Simulation summary

arsenic monosulfide [C2/c, monoclinic] by LDA => computed E_g 1.5 eV [experimental value: AsS (realgar, P21/c): band gap = 2.5 eV]
AgGaSeTe [P3m1, trigonal], -2.4% uniaxial strain along [0001] by PBE => computed E_g 0.0 eV
BiVC2 [P63mc], +2.4% biaxial strain in the (0001) plane, other dimensions held by r2SCAN+rVV10 => computed E_g 0.0 eV
B1 lanthanum arsenide by LDA+SOC => computed E_g 0.0 eV
hafnium silicate [P6̄m2, hexagonal] by HSE06@PBE => computed E_g 6.4 eV [experimental value: HfSiO4 (amorphous): band gap = 6.0 eV]
lanthanum yttrium oxide [P3m1, trigonal] by PBEsol => computed E_g 4.0 eV
PbZnNCl [P3m1], -3% biaxial strain in the (0001) plane by HSE06@PBE => computed E_g 2.2 eV
Ca3GeS [Pm-3m] by PBE => computed E_g 0.0 eV
Sn₃GeO₄ [Cm, monoclinic], +1% uniaxial strain along [001] by HSE06@PBE => computed E_g 1.0 eV
MnCoSb₂As₂ [Pm, monoclinic], at 8 GPa by PBEsol => computed E_g 0.0 eV
NaLi₂H₃ [P3̄m1, trigonal] by PBE+D4 => computed E_g 3.9 eV
C54 titanium disilicide, at 2.5 GPa by PBE => computed E_g 0.0 eV [experimental value: TiSi2 (face-centred orthorhombic, Fddd) at ambient pressure: band gap = 0 eV (a metal, no gap)]
B2 cobalt monosilicide, +1.2% biaxial strain in the (111) plane by LDA => computed E_g 0.0 eV
K₂TiWO₆ [R3m, rhombohedral] by PBE => computed E_g 2.2 eV
AgHg₂N [P4/mmm, tetragonal] by PBE => computed E_g 0.0 eV
MgAl₂S₂Se₂ [R3̄m, rhombohedral], -1.6% biaxial strain in the (0001) plane by HSE06 => computed E_g 3.3 eV